With r2SCAN+rVV10, we obtain for C8H5F3N2O in P-1 a principal EFG component Vzz at the O site of -13.0 ×10²¹ V/m², an O quadrupolar asymmetry parameter ηQ of 0.63, a modulus of the oxygen nuclear quadrupole coupling e²Qq/h of 8.07 MHz and a highest nuclear quadrupole resonance frequency of oxygen of 2.27 MHz. Calculations on InSnSe3 in P-31m with r2SCAN+rVV10 yield a principal EFG component Vzz at the In site of -2.05 ×10²¹ V/m², an In quadrupolar asymmetry parameter ηQ of 0.00, a modulus of the indium nuclear quadrupole coupling e²Qq/h of 38.2 MHz, a highest nuclear quadrupole resonance frequency of indium of 6.36 MHz, a principal EFG component Vzz at the Sn site of -10.9 ×10²¹ V/m² and a Sn quadrupolar asymmetry parameter ηQ of 0.00. Calculations on Ca3GaN3 in P2_1/c with r2SCAN meta-GGA yield a principal EFG component Vzz at the Ga site of 5.78 ×10²¹ V/m², a Ga quadrupolar asymmetry parameter ηQ of 0.50, a modulus of the gallium nuclear quadrupole coupling e²Qq/h of 23.9 MHz and a highest nuclear quadrupole resonance frequency of gallium of 12.5 MHz. Calculations on Mg2Ag2Zn in C2/m with r2SCAN meta-GGA yield a principal EFG component Vzz at the Zn site of 1.79 ×10²¹ V/m², a Zn quadrupolar asymmetry parameter ηQ of 0.17, a modulus of the zinc nuclear quadrupole coupling e²Qq/h of 5.28 MHz and a highest nuclear quadrupole resonance frequency of zinc of 1.58 MHz. Calculations on Ba3Ag2Al7 in R-3m with r2SCAN meta-GGA yield a principal EFG component Vzz at the Ag site of -5.85 ×10²¹ V/m² and an Ag quadrupolar asymmetry parameter ηQ of 0.00. With r2SCAN+U, we obtain for Mg2CrWO6 in P2_1/c a principal EFG component Vzz at the Mg site of -1.98 ×10²¹ V/m², a Mg quadrupolar asymmetry parameter ηQ of 0.21, a modulus of the magnesium nuclear quadrupole coupling e²Qq/h of 9.50 MHz, a highest nuclear quadrupole resonance frequency of magnesium of 2.83 MHz, a principal EFG component Vzz at the Cr site of -2.64 ×10²¹ V/m² and a Cr quadrupolar asymmetry parameter ηQ of 0.63. Calculations on MgRhZn6 in P6/mmm with r2SCAN meta-GGA yield a principal EFG component Vzz at the Mg site of -1.84 ×10²¹ V/m², a Mg quadrupolar asymmetry parameter ηQ of 0.00, a modulus of the magnesium nuclear quadrupole coupling e²Qq/h of 8.84 MHz, a highest nuclear quadrupole resonance frequency of magnesium of 2.65 MHz, a principal EFG component Vzz at the Rh site of 2.14 ×10²¹ V/m² and a Rh quadrupolar asymmetry parameter ηQ of 0.00. With r2SCAN meta-GGA, we obtain for 2-manganese tetraphosphide a principal EFG component Vzz at the Mn site of -4.41 ×10²¹ V/m², a Mn quadrupolar asymmetry parameter ηQ of 0.83, a modulus of the manganese nuclear quadrupole coupling e²Qq/h of 35.2 MHz and a highest nuclear quadrupole resonance frequency of manganese of 9.57 MHz. Calculations on Rb3NaIrO6 in R-3c with r2SCAN meta-GGA yield a principal EFG component Vzz at the Rb site of -4.91 ×10²¹ V/m², a Rb quadrupolar asymmetry parameter ηQ of 0.83, a modulus of the rubidium nuclear quadrupole coupling e²Qq/h of 15.8 MHz, a highest nuclear quadrupole resonance frequency of rubidium of 8.79 MHz, a principal EFG component Vzz at the Na site of -1.68 ×10²¹ V/m² and a Na quadrupolar asymmetry parameter ηQ of 0.00. Calculations on KCaAlF6 in Imma with r2SCAN meta-GGA yield a principal EFG component Vzz at the K site of 1.24 ×10²¹ V/m², a K quadrupolar asymmetry parameter ηQ of 0.29, a modulus of the potassium nuclear quadrupole coupling e²Qq/h of 1.81 MHz, a highest nuclear quadrupole resonance frequency of potassium of 0.920 MHz, a principal EFG component Vzz at the Ca site of 4.65 ×10²¹ V/m² and a Ca quadrupolar asymmetry parameter ηQ of 0.82. Calculations on Ag3CoCl2F6 in P-1 with r2SCAN+U yield a principal EFG component Vzz at the Co site of 12.1 ×10²¹ V/m², a Co quadrupolar asymmetry parameter ηQ of 0.04, a modulus of the cobalt nuclear quadrupole coupling e²Qq/h of 123 MHz, a highest nuclear quadrupole resonance frequency of cobalt of 26.4 MHz, a principal EFG component Vzz at the Cl site of 17.0 ×10²¹ V/m² and a Cl quadrupolar asymmetry parameter ηQ of 0.34. Calculations on CaY2ScBi4 in P2/m with r2SCAN+rVV10 yield a principal EFG component Vzz at the Ca site of 0.07 ×10²¹ V/m², a Ca quadrupolar asymmetry parameter ηQ of 0.11, a modulus of the calcium nuclear quadrupole coupling e²Qq/h of 0.074 MHz, a highest nuclear quadrupole resonance frequency of calcium of 0.016 MHz, a principal EFG component Vzz at the Sc site of -0.33 ×10²¹ V/m² and a Sc quadrupolar asymmetry parameter ηQ of 0.03.